Simulation summary

1. CaPb₂Br₆ [R3̄m]: r2SCAN+rVV10 electron effective mass 0.44 m_e
2. Pb₄H₆Cl₁₀Si₄ [P1̄], pressure: 1.5 GPa: GLLB-SC electron effective mass 0.83 m_e
3. GeAsSe [Pnna]: r2SCAN+rVV10 electron effective mass 0.43 m_e
4. Sr₂Sc₂O₅ [P4/mmm], constrained to the Sr₂Lu₂O₅ lattice: r²SCAN electron effective mass 0.79 m_e
5. ordered Hf₀.₅Ti₀.₅S₂ [P3̄m1]: HSE06+D3(BJ) electron effective mass 0.97 m_e
6. C₂Cl₄N₃P [Cmcm]: HSE06+D3 (remark: doubtful) electron effective mass 4.64 m_e
7. NbF5 [P4/n], at 6 GPa: rev-vdW-DF2 electron effective mass 2.38 m_e
8. BaHfAsPO₈ [Cm], +1.6% (100) biaxial strain: r²SCAN (remark: doubtful) electron effective mass 0.71 m_e
9. C₄H₆ [C2/m]: rVV10 electron effective mass 0.69 m_e
10. C₃H₃IN₂O₃ [P2₁/m]: rVV10 (remark: doubtful) electron effective mass 6.09 m_e
11. NaCaHfNbO₆ [F4̄3m], constrained to the NaSrHfNbO₆ lattice: mBJ electron effective mass 0.69 m_e
12. PdSnSe3 [C2/m]: r2SCAN+rVV10 electron effective mass 0.31 m_e
13. CaTl₂I₄ [C2/m]: HSE06 electron effective mass 0.41 m_e
14. Pb₂TiSiO₆ [P4/mmm]: r²SCAN (remark: doubtful) electron effective mass 0.66 m_e
15. delafossite AgInO2 [R-3m], -3% biaxial strain in the (11-20) plane: GLLB-SC electron effective mass 0.36 m_e
16. GeH₂Cl₂ [C2/m]: rVV10 electron effective mass 0.53 m_e
17. wollastonite-type calcium metagermanate, +2.4% (001) biaxial strain: PBEsol electron effective mass 0.44 m_e
18. Pb2ZrO6 [P-3m1]: r²SCAN electron effective mass 0.20 m_e
19. BeZn₃SeTe₃ [Amm2]: PBEsol electron effective mass 0.12 m_e
20. ordered In₀.₆Al₀.₄As₀.₂Sb₀.₈ [Imm2]: r²SCAN electron effective mass 0.05 m_e
21. beta-plumbous oxide, pressure: 0.5 GPa: r2SCAN+D3(BJ) electron effective mass 0.33 m_e
22. Al₄GaNP₄ [Imm2], +1% [001] uniaxial strain: PBEsol+D3(BJ) electron effective mass 0.19 m_e
23. CaBAsO₅ [P3₁21]: PBEsol electron effective mass 0.53 m_e
24. Rb₄BeAsP [R3m], constrained to the Cs₄BeAsP lattice: r²SCAN electron effective mass 0.29 m_e
25. ordered CdSe₀.₁₂₅Te₀.₈₇₅ [Pmm2], constrained to the Hg₈SeTe₇ lattice: LAK electron effective mass 0.10 m_e
26. Hf₂PdS₆ [P1̄]: LDA electron effective mass 0.53 m_e
27. SbRhF₆ [R3̄]: LDA (remark: doubtful) electron effective mass 0.65 m_e
28. B-type yttrium sesquioxide, +4.5% (010) biaxial strain, out-of-plane dimension fixed: PBEsol electron effective mass 1.09 m_e
29. KMg₄PAs₂ [P4/mmm], pressure: 1 GPa: TASK electron effective mass 0.36 m_e
30. KTlCdSnSe₄ [I222]: r²SCAN electron effective mass 0.49 m_e
31. CaIn2O4 [R-3m]: SCAN+rVV10 electron effective mass 0.29 m_e
32. C₅H₄N₂O₃Te₂ [P1̄]: PBEsol+D3 (remark: doubtful) electron effective mass 3.92 m_e